Simulation summary

TiO2(B) was studied in r2SCANh, where its magnetic moment per atom equals 0.0 μ_B/atom. Within r2SCAN+D4, for the best-conducting or the mean polarisation, Ti3Se2S4 in P3m1 is found to have an interband onset energy (interband ε₂ = 1, best-conducting or average polarisation) of 0.47 eV.